Computed values

CoSi₂ (cobalt disilicide) (Fm3̄m), decohesion at a (111) layer of interstitial hydrogen atoms, fluorite lattice, H sheet at 2.05 per nm² = 1 per 4 2D primitive cells, neutral cell, interplanar spacing at the cut 1.53 Å, Si termination on both cleaved faces by r²SCAN (remark: not checked against measurements; the guest affects this cut only indirectly) => W_sep(with H) − W_sep(pure) per H atom for rigid cleavage -0.13 eV, maximum traction under rigid separation 30.5 GPa, change in peak cohesive stress (σ_max − σ_max,pure)/σ_max,pure -0.7 %